| formula | space group | case | method | remark | γ_surf [J/m^2] |
|---|---|---|---|---|---|
| Pb3SSe2 | C2/c | (010) surface, 12.8 Å film | DFT (r2SCAN) | - | 0.33 |
| LaNi₂GeSb(110) | No. 129 | 6.4 Å film | hybrid DFT (HSE06) | doubtful: it includes the strain energy of another functional's geometry | 1.32 |
| Pd₃CuGa₂(010) | No. 72 | 19.7 Å film | MACE-MPA-0 (machine-learned potential) | - | 0.95 |
| AuSn5Sb4 | I4/mmm | (100) surface, 6.4 Å film | HISS | doubtful: it includes the strain energy of another functional's geometry | 0.50 |
| In₂Te(0001) | No. 164 | 5.5 Å film | SevenNet-l3i5 (machine-learned potential) | - | 0.14 |
| Pb₂CdSeTe₂(010) | No. 44 | 9.3 Å film | hybrid DFT (HSE06) | doubtful: it includes the strain energy of another functional's geometry | 0.18 |
| IrPdSi₂(110) | No. 26 | 9.0 Å film | DFT (PBEsol) | - | 1.72 |
| YIr₂GaSi(100) | No. 129 | 10.2 Å film | r²SCAN+SOC | - | 1.80 |
| SrPdF₆(112̄0) | No. 166 | 3.6 Å film | optB88-vdW | doubtful: it includes the strain energy of another functional's geometry | 0.39 |
| Ag₃PTe₄(100) | No. 31 | 13.0 Å film | SOGGA | doubtful: it includes the strain energy of another functional's geometry | 0.25 |
| In3Ga2AsSb4 | Imm2 | (100) surface, 6.7 Å film | r²SCAN+D4 | - | 0.62 |
| CaO₃(100) | No. 41 | 11.3 Å film | hybrid DFT (HSE06) | - | 0.54 |